Computed values

Task: estimate the hybrid DFT (HSE06) result for the Si vacancy (V_Si) near the SiO₂/4H-SiC(11̄00) interface (1.1 Å into the 4H-SiC from interface 2, at a site bonded to 3 C + 1 O) (remark: one site in one model; the defect moves or rebonds away from this site).
Answer: spin-only total magnetic moment of the supercell, charge state +1 1 μB, shortest O–C separation across the vacancy, charge state +1 1.38 angstrom and Hirshfeld spin population of the most spin-polarized atom, C, charge state +1 0.47 μB

Q: What does DFT (r2SCAN) give for ZnTe:Sb (F-43m, N_Sb = 5.6×10²⁰ cm⁻³, 3.12% of Te sites) (periodic array of neutral dopants, at the undoped r2SCAN+rVV10 lattice, no spin-orbit coupling) (remark: the same calculation in HSE06 missed its lab check)?
A: The ΔEBM (pristine host, rigid-band model, equal hole density) is 0.290 eV, the optical effective mass of the undoped host at the same hole concentration in the rigid-band approximation is 0.522 m₀ and the unscreened plasma energy of the undoped host in the rigid-band approximation at the same hole concentration is 1.21 eV.

Task: estimate the RPBE-D3//r2SCAN+rVV10 result for EtOH adsorbed on Ge(111), with one H on each top Ge atom (coverage 0.80 per nm², intact) (remark: not checked against measurements).
Answer: binding energy to the surface (negative if bound) -0.22 eV

Task: estimate the ωB97M-V/SMD//B3LYP-D4 result for the aqueous cleavage of the W-O bond of WO2(OH)-OWO2OH (a cluster model of WO3) by H3PO4 (1 further explicit water, etchant at 1 mol/L, an alternative to the lowest path found, a path on which the metal first binds the new group) (remark: this method missed its lab check; the metal has fewer neighbors than in many solids, so may react far more easily than its film; the metal may hold too few waters; ωB97M-V's barriers on metals are below measured ones; forms with a further bridge, which can be much lower, were left out).
Answer: Gibbs free energy barrier at 25 °C (largest rise from the reactants or any preceding minimum) 42.0 kJ mol⁻¹

Q: What does HSE06 ΔSCF on r2SCAN geometries give for the Si_Al–Hf_Al complex in alpha-Al₂O₃ (R3̄c) (charge 0, atom: O with 1 Si at 1.72 Å and 3 Al at 1.89 to 2.13 Å, 1.7 Å from the defect) (remark: such values missed their lab check)?
A: The O 1s core-level shift relative to the perfect crystal is 0.59 eV.

Task: estimate the r2SCAN+rVV10 result for the reaction Y-O + HBr → Y-Br + H-O of one molecule with one Y-O bond in Y₂O₃ (amorphous) (at one 2.21 Å bond picked as typical, with the attacked Y bonded to 6 O, and the leaving O to 4 Y at angles of 100°, 104° and 123° to the bond, in the product) (remark: a learned potential made the glass; other bonds change too; the molecule falls apart with no barrier; the attacked bond doesn't fully break).
Answer: q_Bader(attacked Y) 2.16 e, Bader charge on the leaving O atom -1.43 e, atoms-in-molecules (AIM) net charge of the molecule's bromine -0.76 e and AIM charge on the hydrogen atom being transferred 0.62 e

Q: What does TASK on r2SCAN geometries give for InGaZnO₄:B (R3m, 25% substitution on the Zn site, [B] = 3.1×10²¹ cm⁻³) (crystal with Ga and Zn in separate layers, periodic array of neutral dopants, at the undoped r2SCAN lattice, site symmetry m, no spin-orbit coupling) (remark: not checked against measurements; the host is distorted throughout the cell; another form is close in energy, and other methods may prefer it)?
A: The host-core-aligned shift of the conduction band minimum (CBM) with doping is -0.210 eV, the unfolded weight at the conduction band edge Ec is 92 % and the CBM weight on B is 1.0 %.

Task: estimate the rev-vdW-DF2 result for the band of the bend of CH bonded to two C and Ru (the 5th highest in wavenumber of 5 such; one mode per cell) at the reacting site after the step Si-H* + Ru(EtCp)(dmpd) → Si-Ru(EtCp)* + Hdmpd (dmpd = 2,4-dimethylpentadienyl) on H-saturated Si(100)-2×1 (two H per dimer, one on each Si) (1.2 nm² cell) (remark: not checked against measurements; the product may have lower forms).
Answer: infrared intensity per cell for polarization perpendicular to the surface 6.9 km/mol

Q: What does B3LYP-D4/C-PCM with no outer waters give for aqueous [Ce(C10H12N2O8)(OH)]²⁻ (roughly pentagonal bipyramidal, doublet, ligand bound by 2 amine N and 4 carboxyl O; ligand, in any protonation state: ethylenediaminetetraacetate)?
A: The highest normal-mode frequency (harmonic) is 3831 cm^-1.

Q: What does hybrid DFT (HSE06) give for Fe on La's site in hexagonal La2O3 (P-3m1) (charge 0, spin 5/2, about C3v symmetry, nucleus: O with 1 Fe at 1.93 Å and 3 La at 2.37 Å, 1.93 Å from the atom with the most spin)?
A: The principal component of A(¹⁷O) with the smallest absolute value is -9.15 MHz, the principal component of A(¹⁷O) with the second-largest magnitude is -9.15 MHz, the ¹⁷O A-tensor eigenvalue of largest magnitude is -17.9 MHz and the core spin-polarisation contribution to A_iso(¹⁷O) is 5.29 MHz.

Q: What does RPBE at r2SCAN's lattice give for the V_N–P_N complex in gallium nitride (GaN) (charge +3, Cs symmetry)?
A: The mean separation of the defect's phosphorus atom from 4 neighbouring gallium atoms is 2.222 angstrom.

Task: estimate the r2SCAN+rVV10//rev-vdW-DF2 result for the dissociation of adsorbed CH₂C into adsorbed CHC and H on the Al/Ru-terminated RuAl(110) surface (remark: the same calculation in rev-vdW-DF2 missed its lab check; the slab's lower magnetic state isn't used).
Answer: activation barrier relative to the adsorbed reactant 0.76 eV